When H2 adsorbed on a full inhibitor layer of 1,2,4-triazole (bound by triazole + OH* → C2H2N3* + H2O; 3.4 per nm²) on amorphous SiO2 with 4.1 OH/nm² (1.45 nm² cell) is calculated with r²SCAN+rVV10 (remark: one patch of a glass that a learned potential made; the slab has a lower form), the adsorption-induced change in cell dipole moment, positive with the positive end outward is -0.03 e Å, the ZPE correction to the adsorption energy is 0.07 eV and the ΔS_ads (harmonic, 250 °C, 1 bar) is -80 J/(mol K).
We ran r²SCAN+rVV10 on aniline adsorbed on W(110) + (2×1)-O(3-fold hollow) at θ = 1/2 (1.13 nm² cell) and found that its adsorption-induced change in cell dipole moment, positive with the positive end outward is 0.58 e Å, its ΔWF upon adsorption is -0.94 eV, its ZPE correction to the adsorption energy is 0.08 eV and its ΔS_ads (harmonic, 250 °C, 1 bar) is -188 J/(mol K).